According to GGA-PBE, perovskite CsCdF3 (+3% biaxial strain in the (111) plane, other dimensions held) has a lowest Γ-point phonon frequency excluding acoustic modes (imaginary reported as negative) of 58.34 cm⁻¹, an average high-frequency dielectric constant of 2.576, a n_avg (long-wavelength limit, mean over directions) of 1.605 and a birefringence Δn (n_e − n_o) of -0.003.
At the PET-OMAD-S (machine-learned potential) level, AuAg3In (space group R3m) shows a lowest Γ-point phonon frequency excluding acoustic modes (imaginary reported as negative) of 42.99 cm⁻¹.
According to MACE-MPA-0+D3(BJ) (machine-learned potential), PtS2 (space group P-3m1) (+2% biaxial strain in the (0001) plane) has a lowest Γ-point phonon frequency excluding acoustic modes (imaginary reported as negative) of 270.8 cm⁻¹.
According to LDA, Ga4Se3S (space group P3m1) has a lowest Γ-point phonon frequency excluding acoustic modes (imaginary reported as negative) of 21.45 cm⁻¹.